First-principles data

* amorphous SiO2 with a surface OH density of 4.1 nm⁻², reaction (O)2Al(OiPr)* + H2O → (O)2Al(OH)* + iPrOH (co-reactant's ligand exchange; following O-H* + AlMe2(OiPr) → O-AlMe(OiPr)* + CH4 and then O-H* + O-AlMe(OiPr)* → (O)2Al(OiPr)* + CH4; the grafted Al is bonded to two O, one OH and one Si of the surface), 1.45 nm² surface cell: HSE06-D3(BJ)//r2SCAN+rVV10 with a ωB97M-V cluster correction (remark: r2SCAN+rVV10 missed its lab check on barriers; one patch of a glass that a learned potential made) intrinsic activation energy (adsorbed state to transition state) 0.46 eV, relative energy of the TS (separated reactants = 0) -0.79 eV, backward activation energy from the adsorbed product complex 0.77 eV, overall energy barrier including desorption (largest rise from any state to a subsequent one) 1.85 eV